DFT results

* isolated slab with 8 metal-atom layers built from bulk ferroelectric Pca21 ZrO₂ in the (011) orientation, c as the polar axis, biaxial strain of +1.5%, OH⁻/H⁺ adsorbed on the positive/negative polar surfaces, 1 each per 39 Å²: r²SCAN+rVV10 (remark: not checked against measurements; sensitive to the arrangement of H; the k-mesh can miss a band edge) IE (positive polar face) 6.96 eV, IE of the P⁻ face 5.57 eV, electron affinity (EA) on the face with positive polarisation charge 3.29 eV, P− surface electron affinity 1.91 eV, theoretical E_g (counting any surface states) 3.7 eV
* silicon at the coherent heterophase boundary joining the (111) plane of rhodium to the (0001) plane of ruthenium, one solute per 0.75 nm² of interface, lattice-matched at 1:1 surface cells with a 0° twist, mismatch strain of -0.6% and -0.6% taken up by Ru: r2SCAN (remark: not checked against measurements; an idealized interface, with no sites tried inside the Ru; the host has moments that may be an artifact; the conductor would break within itself first) fracture-surface segregation energy of a solute in Rh, from a bulk substitutional site to the Rh fracture surface, negative if bound -0.55 eV
* Ru/o-Hf₀.₅Zr₀.₅O₂/Ru stack in short circuit ((111)-oriented Pca2_1 film, (0001)-oriented metal), 6 cation planes thick, ordered alloy, hcp Ru strained to fit the film, abrupt single-domain model, polarization counted from cubic fluorite, with 1 O removed for each outermost cation at its top interface, at the top electrode: RPBE on r²SCAN+rVV10 geometries (remark: the same calculation in r2SCAN+rVV10 missed its lab check; includes any change in the interface's bonding) change in electron Schottky barrier height on polarization reversal (P away from minus toward the electrode) 0.11 eV
* fifth transition state in the aqueous cleavage of the Si-N bond of Si(NH2)2(OH)-N(SiH3)2 (a cluster model of silicon nitride) by HF, 3 further explicit waters, etchant at 1 mol/L, associative path; at this point: H transfer: ωB97M-V/SMD//B3LYP-D4 Wiberg bond index (WBI) for the Si-N bond to the departing group 0.40, central Si atomic charge (IAO) 1.79 e, IAO atomic charge on the departing N atom -1.10 e
* a free-standing (111) film of 8 cation layers cut from polar orthorhombic (Pca21) HfO2, polar axis c, with 4 × (O replaced by 2 F) on each face per 45 Å² cell: r²SCAN+rVV10 (remark: the same calculation in HSE06 missed its lab check; the k-mesh can miss a band edge) bulk-referenced IP on the positive side of the polarization 7.81 eV, ionization energy from the bulk VBM at the negative polar surface 10.16 eV
* AlEt3 adsorbed on bare InP(110), coverage 0.68 per nm², intact: r²SCAN+rVV10 (remark: this method missed its lab check; counts from the monomer, though the vapour can be largely dimers) binding energy to the surface (negative if bound) -1.74 eV
* gaseous Ge(SiCl3)Cl3, name: trichloro(trichlorosilyl)germane: binary-encounter-Bethe (BEB) theory on Hartree-Fock orbitals with an ωB97M-V threshold (remark: not checked against measurements) Maxwellian-averaged ionization rate coefficient at an electron temperature of 2 eV 2.6e-16 m³/s, Maxwellian-averaged ionization rate coefficient at an electron temperature of 3 eV 2.9e-15 m³/s, Maxwellian-averaged ionization rate coefficient at an electron temperature of 5 eV 2.4e-14 m³/s, Maxwellian-averaged ionization rate coefficient at an electron temperature of 10 eV 1.4e-13 m³/s
* amorphous SiO2 with 4.1 OH per nm², reaction BuCCH → C6H10(HO)* (in which the surface's Si-O bond parts, with what it took from the surface in brackets; BuCCH = 1-hexyne), 1.45 nm² cell, gas at 10 Pa: transition-state theory on ωB97M-V//r²SCAN+rVV10 (remark: r2SCAN+rVV10 missed its lab check on sticking probabilities; one patch of a glass that a learned potential made; the slab has a lower form; with estimated vibrations) lg(r_net / s⁻¹) per site, competing pathways excluded, T = 150 °C -19.9, lg(r_net / s⁻¹) per site, competing pathways excluded, T = 250 °C -16.4, lg(r_net / s⁻¹) per site, competing pathways excluded, T = 350 °C -14.0, lg(r_net / s⁻¹) per site, competing pathways excluded, T = 450 °C -12.3
* rhenium at the Σ5 (310)[001] symmetric tilt grain boundary in bcc molybdenum, ground-state solute position, one solute per 0.78 nm² of boundary: r2SCAN d_min(Re-Mo) at the Re solute 2.53 Å, Bader charge of solute Re -0.74 e, Voronoi polyhedral volume of the Re solute atom 16.2 Å^3
* GaN (gallium nitride), Nb dopant on a Ga site (Nb_Ga), μ_tot(q = +1) = 1 μB, μ_tot(q = 0) = 2 μB: HISS (remark: from an extrapolated curve; such barriers missed their lab check, and real ones can be far lower) ΔE_b for hole capture, q = 0 (classical, from potential energy curves along the configuration coordinate) 2.24 eV
* gaseous Ni(CO)3(PMe3): PBE0-D3(BJ) dipole moment of the molecule, μ 4.60 D, HOMO energy level -6.34 eV, theoretical E_LUMO − E_HOMO 5.85 eV, zero-point vibrational energy 364.9 kJ/mol, S⦵(298 K) 507 J/(mol K), wavenumber of the strongest IR-active mode in the harmonic approximation 2097 cm⁻¹
* RuAl (ruthenium aluminide) in Pm3̄m, Zr_Al at the (112) APB, 1/2[111̄] translation, with the structure then moved off ideal parallel to the fault plane: RPBE on r²SCAN geometries (remark: not checked against measurements) ΔE_seg (site adjacent to the fault plane, nearest position, negative = segregation favored) 0.157 eV
* amorphous InGaZnO4 of low density (5.24 g/cm³), Ga atom (bonded to 4 O at 1.83 to 1.88 Å), defect-free, quenched sample 5: r2SCAN (remark: such values missed their lab check; a learned potential made the glass) nuclear quadrupole coupling constant C_Q of ⁷¹Ga -21.6 MHz, η_Q 0.47
* gas-phase dissociative electron attachment e⁻ + AlCl(OtBu) → AlCl⁻ + OtBu: CCSD(T)//ωB97X-D3(BJ) (remark: not checked against measurements) thermochemical onset at 0 K 2.82 eV
* MoP (molybdenum phosphide) in P6̄m2, H interstitial (Hᵢ), lowest-energy site, H coordinated by 3 Mo: r2SCAN closest H-Mo contact 1.88 Å, distance between the H atom and the closest Mo site of the perfect lattice 1.87 Å
* AlAs₄In₃ in P4̄3m, F dopant on an As site (F_As), alloy with an ordered atomic arrangement: HSE06 minimum F–Al interatomic distance in charge state +2 1.74 Å, off-centre displacement of the F atom at charge +2 0.69 Å, minimum F–Al interatomic distance in charge state 0 1.74 Å, off-centre displacement of the F atom at charge 0 1.13 Å